Task: estimate the r²SCAN result for an arsenic–hydrogen defect pair (As_Ga–H_i) in gallium arsenide (charge +1) (remark: such values missed their lab check, which had only other elements; one k-point can split like atoms by about 0.3 eV).
Answer: mean initial-state Ga 2p binding energy shift of 3 atoms at 2.6 Å from the defect centre, relative to the pristine crystal 0.13 eV, mean initial-state Ga 2p binding energy shift of 5 atoms at 4.6 Å from the defect centre, relative to the pristine crystal 0.32 eV and mean initial-state Ga 2p binding energy shift of 3 atoms at 4.8 Å from the defect centre, relative to the pristine crystal 0.17 eV